Simulation summary

CeSiO4 [I41/amd], (110) surface, 9.9 Å film by HSE06 => calculated band gap 3.38 eV
Ba2Y2Ge2O [I4/mmm], (100) surface, 7.0 Å film by HSE06 => calculated band gap 0.00 eV